First-principles data

Q: What does r2SCAN+rVV10 give for the reaction O-H* + Cu(acac)2 → O-Cu(acac)* + Hacac (first ligand exchange) on hydroxylated α-Al2O3(0001) surface (15.3 bridging OH nm⁻²) (1.37 nm² cell)?
A: The product-state bond length of the newly formed Cu–O bond is 1.87 Å.

Task: estimate the r2SCAN+rVV10 result for the reaction O-Cu(hfac)* + H2O → O-Cu(OH)* + Hhfac (co-reactant's ligand exchange; following O-H* + Cu(hfac)2 → O-Cu(hfac)* + Hhfac; the grafted Cu is bonded to one O of the surface) on hydroxylated (101) surface of α-cristobalite SiO2, 4.9 OH nm⁻², all single silanols (1.63 nm² cell).
Answer: product-state bond length of the newly formed Cu–O bond 1.83 Å and product-state bond length of the newly formed H–O bond 0.97 Å